WPdNi in Cmcm by GGA-PBEsol => softest optical mode frequency at q = 0 (negative if unstable) 81.07 cm⁻¹
MgScPt in Cmcm, biaxially strained by -1.5% in the (001) plane by r2SCAN+SOC => average volume per atom 18 Å3/atom
ordered Sc0.5In0.5N in P-4m2 by WC => electron band mass 0.27 m0
CuAgZnSiSTe3 in P1, -0.8% biaxial strain in the (001) plane by GGA-PBEsol => average volume per atom 25 Å3/atom
ZrV2N in P4/nmm by r²SCAN => average volume per atom 13 Å3/atom
TiNb3B4 in Pmm2 by HSE06 => bulk modulus 272 GPa
Ag2TlBiCl6 in R3, biaxially strained by +1% in the (0001) plane by vdW-DF3-opt1 => average volume per atom 27 Å3/atom
LiSrAs in P63/mmc by HSE06 => E_f -1.2 eV per atom
Cd4Hg2STe5 in P3m1 by PET-OMAD-S (machine-learned potential) => softest optical mode frequency at q = 0 (negative if unstable) 14.17 cm⁻¹
ordered AlP0.5Sb0.5 in R3m, at p = 3 GPa by GW (G0W0 from r2SCAN) => theoretical band gap 0.8 eV
InGa6As5Sb2 in Imm2, at p = 4.5 GPa by r²SCAN => softest optical mode frequency at q = 0 (negative if unstable) 28.18 cm⁻¹
Sr2Se3 in I41md, at p = 3 GPa by HSE06 => average volume per atom 26 Å3/atom
SnPb3S8 in R-3 by HSE06 (remark: doubtful: the cell and its end members may not have kept one structure) => formation energy referenced to the Pa-3 phases of PbS2 and SnS2 -0.012 meV per atom
Cs2SrMnBr6 in Fm-3m by MS0 => net magnetization 0.5 μ_B/atom
GaO (gallium(II) oxide) in Imm2, -0.5% [010] uniaxial strain by vdW-DF3-opt1 => average volume per atom 15 Å3/atom
Mg2Y3Zn in P-3m1 by HSE06 => bulk modulus 48 GPa
MoGe in Cmcm, at the lattice parameters of MoSi by LDA => N(E) within ~0.2 eV of E_F 0.601 states/eV per atom, mean carrier speed at the Fermi energy 3.579 10⁵ m/s
Au2Cu3 in R-3m by GGA-PBEsol => softest optical mode frequency at q = 0 (negative if unstable) 66.06 cm⁻¹, phonon contribution to the basal-plane electrical resistivity at 300 K 6.146 micro-ohm cm, 300 K lattice-scattering resistivity along c 6.273 micro-ohm cm, EPC constant λ 0.230, electron mean free path at 300 K 17.34 nm
BaMg4Ga2Al in P4/mmm by GGA-PBEsol => average volume per atom 25 Å3/atom
CaGa2P2O7 in R32 by MACE-MPA-0 (machine-learned potential) => E_f -2.1 eV per atom
BeHg4Se5 in I-4, biaxially strained by -2% in the (001) plane by r²SCAN => average volume per atom 26 Å3/atom
La2CdCuSi2 in P-6m2 by MS-PBEl => E_f -0.5 eV per atom
CaAg5Si in P4/mmm by r²SCAN => density ρ 7.380 g/cm3, average nearest-neighbor distance 2.741 Å, a 4.420 Å, cell length c 6.997 Å, mean first-shell distance ⟨R⟩ for the Ag site 2.890 Å
RbBa2TaO5 in Immm, on the lattice of RbSr2TaO5 by GGA-PBEsol => static ε_r 25